DFT results

BaMgTl$_3$ (#119)
functional: MACE-MPA-0 (machine-learned potential)
remark: without LO-TO splitting
highest optical phonon frequency at Γ: 143 cm^-1